Computed values

hydroxyl-covered monoclinic HfO<sub>2</sub>(-111) with OH densities of 2.3 nm⁻² (terminal) and 2.3 nm⁻² (bridging), surface Hf atom (bonded to 7 O; 1.6 Å below the adsorbate-free surface's top heavy atom) beside reacted HF (split into F (on Hf) and H (on O)), at a coverage of 0.76/nm²
functional: r2SCAN on r2SCAN+rVV10 geometries
remark: other products may be lower
Bader atomic charge q(Hf) in the electronic ground state: 2.69 e
Q<sub>Bader</sub> of Hf (final state, incl. core-hole charge): 2.84 e